First-principles data

A surface Ti atom (bonded to 8 Si, and to F of the adsorbate; 0.1 Å above the adsorbate-free surface's top heavy atom) beside intact adsorbed SiF4 on clean (001)-oriented C54 TiSi2 surface (at a coverage of 0.64/nm²) was studied in r2SCAN ΔSCF on r2SCAN+rVV10 geometries (remark: its lab check passed, but had no case like this; the thin slab distorts; the surface is metastable, as it has a lower form; its calibration, in a metal, may not carry over; a bond of the surface opens), where its core-level Ti 2p3/2 binding energy (from the Fermi level, calibrated to one measured line) equals 454.21 eV. A surface Ti atom (bonded to 5 N, and to F of the adsorbate; 0.1 Å above the adsorbate-free surface's top heavy atom; one of 4 alike) beside reacted SF6 (split into F2S (with no bond to the surface) and 4 × F (on Ti)) on bare, unpassivated (100) TiN (at a coverage of 0.86/nm²) was studied in r2SCAN ΔSCF on r2SCAN+rVV10 geometries (remark: its lab check passed, but had no case like this; its calibration, in a metal, may not carry over; other products may be lower), where its core-level Ti 2p3/2 binding energy (from the Fermi level, calibrated to one measured line) equals 455.67 eV.